DFT results

W2MoS6O3 [#65], at 3 GPa by DFT-PBE => electronic density of states near the Fermi level (within about 0.4 eV) 0.303 states/eV per atom
CuGa2O4 [#227], fixed CuRh2O4 cell by LDA+U => electronic density of states near the Fermi level (within about 0.4 eV) 0.424 states/eV per atom, spin polarization near the Fermi level -86.62 %, maximum spin magnetic moment on a single atom 0.543 μ_B
InAgO [#28], under uniaxial strain of -1.6% in the [010] direction by optB88-vdW => electronic density of states near the Fermi level (within about 0.4 eV) 0.146 states/eV per atom
VSeO5 [#62], fixed SnSeO5 cell by DFT (r2SCAN) (remark: doubtful) => electronic density of states near the Fermi level (within about 0.4 eV) 0.193 states/eV per atom, spin polarization near the Fermi level 99.99 %
Pt8GeSi7 [Pm] by DFT-PBE => electronic density of states near the Fermi level (within about 0.4 eV) 0.259 states/eV per atom
ZrHf7Si8 [Pmmm], at 4 GPa by DFT (r2SCAN) => electronic density of states near the Fermi level (within about 0.4 eV) 0.455 states/eV per atom
Ba5Bi3 [#193], under uniaxial strain of +1% in the [1-100] direction by DFT-PBEsol (remark: doubtful) => electronic density of states near the Fermi level (within about 0.4 eV) 0.450 states/eV per atom
Hf4Co7Ge6 [#229] by DFT-PBE => electronic density of states near the Fermi level (within about 0.4 eV) 0.428 states/eV per atom
Si5GeSb8 [#6], under uniaxial strain of +1% in the [100] direction by SCAN (remark: doubtful) => electronic density of states near the Fermi level (within about 0.4 eV) 0.287 states/eV per atom
MnFe7B4 [#35] by DFT (r2SCAN) => electronic density of states near the Fermi level (within about 0.4 eV) 0.551 states/eV per atom, spin polarization near the Fermi level -20.77 %, maximum spin magnetic moment on a single atom 2.403 μ_B
Sr2Cu3O4Br2 [I4/mmm], -1% uniaxial strain along [001] by DFT (r2SCAN) => electronic density of states near the Fermi level (within about 0.4 eV) 0.179 states/eV per atom, spin polarization near the Fermi level 14.57 %, maximum spin magnetic moment on a single atom 0.624 μ_B
HfMoN2 [#156], -0.8% (0001) biaxial strain by DFT-PBEsol => electronic density of states near the Fermi level (within about 0.4 eV) 0.350 states/eV per atom, energy relative to the unstrained structure 2.528 meV/atom, mean in-plane stress σ_∥ (positive = tensile) -4.743 GPa
PbSi2Ge3 [#8], +2.25% (100) biaxial strain by DFT-PBE => electronic density of states near the Fermi level (within about 0.4 eV) 0.126 states/eV per atom, energy relative to the unstrained structure 7.621 meV/atom, mean in-plane stress σ_∥ (positive = tensile) 2.063 GPa
Mg2CdCu3O6 [#156] by optB88-vdW => electronic density of states near the Fermi level (within about 0.4 eV) 0.570 states/eV per atom, spin polarization near the Fermi level -24.90 %, maximum spin magnetic moment on a single atom 0.553 μ_B
Nb3ZrO8 [#65] by PW91 (remark: doubtful) => electronic density of states near the Fermi level (within about 0.4 eV) 0.831 states/eV per atom
W2MoNbS8 [P3m1], at 4 GPa by GFN1-xTB (tight binding) => electronic density of states near the Fermi level (within about 0.4 eV) 0.253 states/eV per atom
Ti2SnMoS8 [C2/m] by DFT-PBE => electronic density of states near the Fermi level (within about 0.4 eV) 0.410 states/eV per atom
Sn5Si7 [#156], fixed Ge5Si7 cell by TPSS => electronic density of states near the Fermi level (within about 0.4 eV) 0.094 states/eV per atom
Hf3TaSe7Te [#156], +3% uniaxial deformation along [0001], cell otherwise fixed by DFT-PBE => electronic density of states near the Fermi level (within about 0.4 eV) 0.276 states/eV per atom
SrLiSn [#194], +0.5% (0001) biaxial strain by DFT-PBEsol (remark: doubtful) => electronic density of states near the Fermi level (within about 0.4 eV) 0.220 states/eV per atom
GaAl2H9 [#164] by DFT-PBE => electronic density of states near the Fermi level (within about 0.4 eV) 0.040 states/eV per atom
Pt2Ni2GeSi [Cm] by DFT (LDA) => electronic density of states near the Fermi level (within about 0.4 eV) 0.337 states/eV per atom
NbTi3Si8 [Pmm2], -2% uniaxial strain along [100] by rSCAN (remark: doubtful: the average over energy may be far from the value at the Fermi level itself, and can even change the other way) => electronic density of states near the Fermi level (within about 0.4 eV) 0.292 states/eV per atom
Pt2GeSi [#14], fixed Ni2GeSi cell by DFT (LDA) => electronic density of states near the Fermi level (within about 0.4 eV) 0.235 states/eV per atom